Calculated properties

r2SCAN+U gives Sr7Mn7O20 (P2/m, no. 10) an electron density of states mass of 1.4 m_e, an effective density of conduction states at 300 K of 4.2e+19 per cm³, a distance to the next conduction band of its spin of 0.15 eV, a hole mass of 1.7 m_e, a hole density of states mass of 2.4 m_e and an effective density of valence states at 300 K of 9.6e+19 per cm³.